The reaction Mo(PhEt)2 → Mo(PhEt)* + PhEt* (Mo(PhEt)2 = bis(ethylbenzene)molybdenum) at a full inhibitor layer of ethanol (bound by EtOH → C2H5O* + ½ H2; 6.7 per nm²), less one molecule per cell, on clean TiN(100) surface (1.78 nm² supercell, gas pressure 10 Pa) was studied in transition-state theory on optB88-vdW//r2SCAN+rVV10 (remark: not checked against measurements; a by-product's leaving isn't counted; from a constrained structure, not a true saddle; with estimated vibrations), where its common logarithm of the net per-site reaction rate in s⁻¹ at 150 °C, competition from other reactions ignored equals -31.0, its common logarithm of the net per-site reaction rate in s⁻¹ at 250 °C, competition from other reactions ignored equals -25.5 and its common logarithm of the net per-site reaction rate in s⁻¹ at 350 °C, competition from other reactions ignored equals -21.6.
a polar Pca2_1 HfO$_2$(001) slab between the Ta faces of two TaN(111) electrodes shorted together (monodomain film of 8 cation layers, rocksalt TaN electrodes strained to the film lattice, sharp interfaces, P relative to cubic fluorite) was studied in PBEsol with a finer k-mesh on r2SCAN+rVV10 geometries (remark: the same calculation in r2SCAN+rVV10 missed its lab check; an electrode reconstructed; includes any change in the interface's bonding), where its switching-induced shift of the electron injection barrier (P away from minus toward the electrode) equals -0.62 eV.
the gas-phase ion-pair formation e⁻ + MoOCl(NEtMe) → MoCl(NEtMe)⁺ (rearranged) + O⁻ + e⁻ was studied in PBE0-D3(BJ)//ωB97X-D3(BJ) (remark: not checked against measurements; a ground state's spin is unsure), where its thermochemical threshold E$_{th}$(0 K) equals 11.60 eV.
tetragonal (P42/nmc) Hf0.5Zr0.5O2 with Si on 6.25% of the cation sites (clamped to the polar phase's (111) plane at -3% biaxial strain, in its own lowest orientation, one quasi-random Hf15Zr15Si2O64 cell) was studied in r2SCAN+rVV10 (remark: this method missed its lab check; the monoclinic phase is strongly distorted; the tetragonal cell is distorted, and is tetragonal only on average), where its energy difference ΔE w.r.t. the monoclinic (m) film equals -45.6 meV per formula unit.
Within r2SCAN+rVV10, a free-standing (010) slab of nonpolar orthorhombic (Pbcn) Hf$_{0.5}$Zr$_{0.5}$O$_2$ with 6 cation layers (orientation given in the axes of a 4.9 × 5.7 × 5.2 Å cell, Hf planes alternating with Zr planes, 1 H$_2$O per surface, in-plane cell area 26 Å²) (remark: not checked against measurements; it may have no barrier to the lower form; sensitive to the arrangement of H; only metastable) is found to have an average bond length in cation layer 1 from the surface with the higher vacuum level of 2.058 Å, an average bond length in cation layer 2 from the surface with the higher vacuum level of 2.090 Å, an average bond length in cation layer 3 from the surface with the higher vacuum level of 2.089 Å, an average bond length in cation layer 4 from the surface with the higher vacuum level of 2.089 Å, an average bond length in cation layer 5 from the surface with the higher vacuum level of 2.088 Å and an average bond length in cation layer 6 from the surface with the higher vacuum level of 2.047 Å.
Within rev-vdW-DF2, cleavage of PtCl2(CO)2* into PtCl2(CO)* and CO* on PtSi(011) terminated by Si (axis convention b < a < c) (remark: this method missed its lab check; a pose with a barely broken bond is lower; it probably has a faster way to split; only an estimate, as no saddle converged) is found to have a barrier height from the adsorbed reactant to the transition state of 0.15 eV.
the gas-phase ion-pair formation e⁻ + BrCl → Br⁺ + Cl⁻ + e⁻ was studied in PBE0-D3(BJ)//ωB97X-D3(BJ) (remark: not checked against measurements), where its thermochemical threshold E$_{th}$(0 K) equals 10.47 eV.
Within PBEsol on HSE06 geometries, a pair made of silicon replacing aluminum and a hydrogen interstitial in corundum (Al$_2$O$_3$) (charge -1, spin 1/2, about C3 symmetry, nucleus: Al with 6 O at 1.84 to 1.98 Å, 3.2 Å from the atom with the most spin, mean of 3 alike) is found to have an atomic spin population (Voronoi partitioning) of 0.004 electrons.
Within harmonic transition-state theory on RPBE//rev-vdW-DF2, CCCC dissociation (CCCC* → 2 C2*) on the Si termination of IrSi(011) (b < a < c setting) is found to have a log10(k$_f$/s⁻¹) at 200 °C of -5.0, a log10(k$_f$/s⁻¹) at 300 °C of -2.0, a log10(k$_f$/s⁻¹) at 400 °C of 0.2 and a log10 k$_b$ (s⁻¹ per site, unit coverages) at 300 °C of 2.7.
YPd2Si2 (I4/mmm) ((001) top surface, current in that plane and perpendicular to [100], single crystal with fully diffuse surfaces) was studied in r2SCAN + a Boltzmann size-effect model (remark: not checked against measurements; its bulk resistivity comes from a calculation that missed its lab check), where its electrical resistivity as a 5 nm thin film at 295 K equals 36.6 uOhm cm, its electrical resistivity as a 10 nm thin film at 295 K equals 29.4 uOhm cm and its electrical resistivity as a 20 nm thin film at 295 K equals 25.1 uOhm cm.
Within ωB97M-V//ωB97X-D3(BJ), the gas-phase dissociative electron attachment e⁻ + BMeI2 → BI2 + CH3⁻ (remark: not checked against measurements) is found to have a thermochemical threshold E$_{th}$(0 K) of 4.43 eV.
a-In$_2$O$_3$ with interstitial O (at a site where it rests at charge 0 as a peroxide ion, with O bonded to In at 2.20 Å, In at 2.49 Å, In at 2.58 Å, In at 2.65 Å, and O bonded to In at 2.21 Å, In at 2.27 Å, In at 2.31 Å) was studied in DD-PBE0 (remark: a learned potential made the glass; not checked against measurements, and a related check on crystals missed; a single hole may be bound too weakly; one site in one model), where its U_eff equals -0.96 eV.
Within r²SCAN, a pair made of a vacancy on the aluminum sublattice and a vacancy on the oxygen sublattice in rhombohedral LaAlO$_3$ (R$\bar{3}$c) (lowest formation energy configuration for each q) (remark: rough, as the host's stress is far from linear; not checked against measurements) is found to have a trace of the relaxation volume tensor for q = -2, E$_F$ at the VBM of 4.6 Å3 and a relaxation volume of the defect with charge -2, electron chemical potential at the CBM of 6.5 Å3.
Within LAK on r2SCAN geometries, an O atom (bonded to 2 In and 1 Ga at 1.90 to 2.14 Å) in amorphous phase of In-Ga-Zn-O with 5:1:3 cation stoichiometry (pristine structure from quench run 3) (remark: such values missed their lab check; a learned potential made the glass) is found to have a NQCC C_Q for ¹⁷O of -3.71 MHz.
Within r²SCAN, the self-trapped-hole peroxide state (q = +2) in a-In-Ga-Zn-O with In:Ga:Zn = 2:1:3 (remark: a learned potential made the glass; not checked against measurements, and a related check on crystals missed) is found to have a std. dev. of the (+2/0) CTL over VBM sites of 0.13 eV and a standard deviation σ of the height of the (+2/0) defect transition level above the valence band edge, over sites at the VB top of 0.14 eV.
A pair made of yttrium replacing aluminum and a vacancy on the aluminum sublattice in AlN (total magnetic moment 1 μB for q = -2 and 0 μB for q = -3, metastable configuration at q = -2) was studied in HISS (remark: from an extrapolated curve; such barriers missed their lab check, and real ones can be far lower), where its classical hole trapping barrier from configuration-coordinate potential energy curves, defect charge -3 before capture equals 2.34 eV.
aqueous-phase scission of the silicon–germanium bond in SiH$_2$(OH)-GeH$_3$ (a molecular model for SiGe) by the F⁻ ion (with 3 extra explicit water molecules and 1 M etchant, via an associative route) was studied in LC-ωPBE-D3(BJ)/SMD//B3LYP-D4 (remark: this method missed its lab check; the change with temperature is unreliable; rough, as its top isn't a saddle; ωB97M-V's barriers for Ge and SiGe are far above those from measured etch rates), where its base-10 logarithm of the per-bond Eyring rate in s⁻¹ at 80 °C and an etchant concentration of 1 mol L⁻¹ equals 2.5.
Within r²SCAN, TaRuP (Pnma) (relaxed using the r2SCAN functional, b the shortest axis and c the longest) is found to have an average Fermi velocity of 3.51 ×10⁵ m/s.
Within r2SCAN molecular dynamics, one impact of a neutral 5 eV H atom on two-dimensional MoS$_2$ monolayer (incident along the normal, aimed at a point 0.1 Å from the highest Mo atom, on a line that passes 1.77 Å from S at the top and 1.80 Å from S at the top, slab at 0 K) (remark: one trajectory, not a mean) is found to have a peak depth of the impinging H relative to the slab's highest atom (negative on the vacuum side) of 0.45 Å, a distance of closest approach between the projectile and any Mo atom of 1.12 Å, a distance of closest approach between the projectile and any S atom of 1.67 Å, a maximum E$_{recoil}$ over all S atoms of the slab of 0.05 eV and a maximum E$_{recoil}$ over all Mo atoms of the slab of 0.22 eV.
Within LAK on r2SCAN geometries, an O atom (bonded to 3 Ga; 3.83 Å from the defect) at an O vacancy (charge +2; the missing O was bonded to 3 Ga; nearest metals Ga at 2.6 Å, Ga at 2.8 Å, Ga at 2.8 Å, Ga at 3.0 Å and Ga at 3.2 Å) in amorphous form of Ga$_2$O$_3$ (remark: such values missed their lab check; a learned potential made the glass) is found to have a NQCC C_Q for ¹⁷O of 5.17 MHz.
Within r2SCAN + SOC + Boltzmann transport with a constant relaxation time, A15 Mo$_3$Os (r²SCAN geometry) (remark: the same calculation in r2SCAN missed its lab check on Hall coefficients for a constant mean free path; the mean Hall coefficient's sign depends on the scattering that is assumed) is found to have an ordinary Hall effect (OHE) coefficient at 295 K (weak field, negative for electrons) of -0.260 ×10⁻¹⁰ m³/C.
An O atom (bonded to 2 Ga and 1 Zn; 3.61 Å from the defect) at an O vacancy (charge 0; the missing O was bonded to 2 In and 2 Zn; nearest metals In at 1.7 Å, Zn at 2.1 Å, In at 2.2 Å, Zn at 2.6 Å and Ga at 3.2 Å) in amorphous In-Ga-Zn oxide (In:Ga:Zn = 3:1:1) was studied in HSE06 on r2SCAN geometries (remark: such values missed their lab check; a learned potential made the glass), where its NQCC C_Q for ¹⁷O equals 5.17 MHz.
w-AlN:Y with Y at 16.7% of cation sites ((0001) film, biaxial strain ε = +1%, one quasi-random cation arrangement in an Al$_{40}$Y$_8$N$_{48}$ cell) was studied in r²SCAN (remark: not checked against measurements), where its piezoelectrically stiffened longitudinal sound velocity along the c axis equals 9.18 km/s.
Within RPBE//rev-vdW-DF2, the step from cyclo[C(CHCH$_2$)CHCHCHCH]* and O* (initial state) to cyclo[C(CHCH)CHCHCHCH]* and OH* (final state) on the Mo(110) facet is found to have a ΔE‡ from the separately adsorbed reactants of 1.40 eV.